Simulation summary

| Crystal | Symmetry | Case | Theory | Calculated Eg [eV] | experimental value |
|---|---|---|---|---|---|
| rock-salt PbTe | - | uniaxially strained by +2.4% along [001] | GW (G0W0@PBE) | 1.06 | unstrained PbTe (cubic, Fm-3m): band gap 0.29 eV (300 K) |
| hexagonal MoNiP | P6̄2m | - | DFT (PBEsol) | 0.00 | band gap 0 eV (Fe2P type, a metal, no gap) |
| monoclinic Al₅CuNi₂Ru₂ | P2/m | uniaxially strained by -2.4% along [001] | DFT (PBEsol) | 0.00 | - |
| In3GaS4 | - | sheet | HSE06@PBE | 2.77 | - |
| double perovskite MgO₆Pb₂Te | Fm3̄m | - | DFT (LDA) | 2.47 | - |
| trigonal Ge₂SbScTe₅ | P3m1 | - | HSEsol | 0.65 | - |
| orthorhombic ordered Ge₀.₅Si₀.₅O₂ | Cmmm | uniaxially strained by +2.4% along [001], zero transverse strain | HSE06@PBE | 4.58 | - |
| high quartz (O₂Si) | - | biaxially strained by +1.6% in the (101̄0) plane, cell otherwise fixed | PBE+D3 | 5.32 | unstrained O2Si (quartz, P3121): band gap 9.0 eV (approximate) |
| monoclinic ordered CdS₀.₅Se₀.₅ | C2/m | - | DFT (PBEsol) | 0.00 | - |
| monoclinic ordered NiSn₀.₇₅Si₀.₂₅ | Pm | biaxial ε∥ = -1.5%, (010) plane | DFT (PBEsol) | 0.00 | - |
| PbS | - | sheet, in the unit cell of SnS | HSE06@PBE | 1.73 | - |
| monoclinic Ge₃N₈SiSn₂ | Pm | uniaxially strained by +3% along [100] | HSE06@PBE | 2.66 | - |